Calculated properties

crystal, symmetry, theory, remark, excess enthalpy over a mechanical mixture of P4/nmm ZrNH and P4/nmm TiNH [meV per atom]
Zr3TiN4H4, I4mm, MS0, doubtful: it includes the strain energy of another functional's geometry, 13.16
ZrTiN2H2, P4mm, RPA@r2SCAN, -, 30.26